First-principles data

NbIr (space group P4/mmm) by HSE12s → density of states within about 0.2 eV of the Fermi level 0.691 states/eV per atom, mean Fermi velocity 7.101 10⁵ m/s